Simulation summary

alpha-titanium silicon carbide was studied in RPBE (remark: not checked against measurements), where its spin-summed Fermi surface area equals 19.6 Å⁻², its average Fermi velocity equals 5.27 ×10⁵ m/s and its density of states at the Fermi level equals 0.374 states/(eV atom). Within r²SCAN, silicon-doped HfO2 in the non-polar orthorhombic Pbcn structure, with Si on 6.25% of cation sites and uncompensated V_O on 1.56% of O sites (stress-free, one quasi-random Hf30Si2O63 cell) (remark: not checked against measurements) is found to have a shortest edge length of the pseudo-cubic unit cell of 4.900 Å, an intermediate pseudocubic lattice constant of 5.135 Å and a pseudocubic long-axis length of 5.616 Å. the gas-phase ion-pair formation e⁻ + MgMeCl → MgCl⁺ + CH3⁻ + e⁻ was studied in CCSD(T)//ωB97X-D3(BJ) (remark: not checked against measurements), where its thermochemical threshold at 0 K equals 10.39 eV. A Zn atom (bonded to 4 O at 1.97 to 2.05 Å) in amorphous ternary oxide containing indium and zinc in a mole ratio of 1 to 1 (defect-free, quenched sample 1) was studied in HSE06 on r2SCAN geometries (remark: such values missed their lab check; a learned potential made the glass), where its C_Q (e²qQ/h) of ⁶⁷Zn equals 29.9 MHz.